DFT results

According to r²SCAN, FeCo7 in Im-3m has an intermediate-to-maximum principal plasma frequency ratio of 1, a solar absorptance of a flat surface of 30 %, a visible light transmittance of a film 10 nm thick of 29 %, a plasmonic quality factor −ε1/ε2 at 633 nm of 0.10, a R(633 nm) of 45 % and a reflectance difference between polarizations at 633 nm of 0 points.
According to r2SCAN+U, melilite-type ZnBa2Ge2O7 has a mean atomic volume of 16.2 Å3/atom.
At the anisotropic Eliashberg theory in r2SCAN level, tetragonal hafnium germanide Hf3Ge2 in P4/mbm shows a Tc (anisotropic Eliashberg, r2SCAN) of 1.0 K.
At the r2SCAN+U level, monoclinic manganese vanadium oxide Mn2VO5 in C2/c shows a r2SCAN+U BTE phonon MFP at 50% thermal conductivity accumulation at 300 K of 7.9 nm and a four-phonon scattering fraction for heat-carrying modes at 300 K from the Boltzmann transport equation with r2SCAN+U of 13.0 %.
At the r²SCAN level, the (001) facet of monoclinic Ba3Si2As4 in C2/c shows an E_surf of 0.38 J/m^2.
At the r²SCAN level, orthorhombic cesium samarium manganese selenide CsSmMnSe3 in Cmcm shows a maximum phonon frequency ω_max at the Gamma point (no NAC) of 252 cm-1, a relative contribution of the strongest band to the total infrared intensity of 30 %, an integrated molar absorption coefficient of the strongest IR line of 305 km/mol per formula unit, a total IR intensity per unit volume of 5.29 km/mol per Å³ and a wavenumber of the most intense infrared absorption band of 122 cm-1.
According to HSE06, monoclinic lanthanum phosphide LaP2 in Cc has a calculated smallest direct gap of 1.31 eV.
According to derived from AMSET without the carriers' screening of phonons (r2SCAN's bands fitted to HSE06's, with spin-orbit coupling), and from the phonons' Boltzmann equation (r2SCAN+rVV10), Cd2ZnSe3 in Cmc21 (temperature: 900, bands: hse06, carriers: electrons, doping: 19) has a peak n-type ZT at 900 K with the lattice thermal conductivity scaled from 300 K of 0.308.
At the r²SCAN level, trigonal LiMgIn intermetallic in P3m1 shows a shear modulus of elasticity of 16 GPa and an E-modulus of 43 GPa.
According to r²SCAN, monoclinic Sr3Si2As4 in C2/c has a theoretical density of 4.21 g/cc, an energy above the convex hull of competing phases of -55 meV/atom and a crystal binding energy relative to isolated atoms of 3.92 eV per atom.
According to r²SCAN, half-Heusler MgCuSb in F-43m has a theoretical density of 5.89 g/cc, an energy above the convex hull of competing phases of -52 meV/atom, a crystal binding energy relative to isolated atoms of 3.05 eV per atom and an electronic density of states at the Fermi level N(EF) of 0.11 per eV per atom.
According to Boltzmann equation in r2SCAN, X2-Y2SiO5 has an off-diagonal share of the lattice thermal conductivity at 300 K from r2SCAN Boltzmann transport of 13.00 %, a ratio of κL in the most conductive direction to that in the least conductive at 300 K (Boltzmann transport, r²SCAN) of 1.10, a lattice contribution to the thermal conductivity along the least conducting axis at 300 K, calculated by solving the BTE with the r²SCAN functional of 3.59 W/mK, a mean relative spectral width of the phonon modes at 300 K from Boltzmann transport theory at the r²SCAN level of 1.80 %, an average lattice thermal conductivity at 300 K from the Boltzmann transport equation with r2SCAN of 3.75 W/mK and a r²SCAN κl,avg at T = 300 K and grain size d = 20 nm of 1.92 W/mK. Experimentally, it has a thermal conductivity of 4.4 W/(m K) (monoclinic C, single crystal).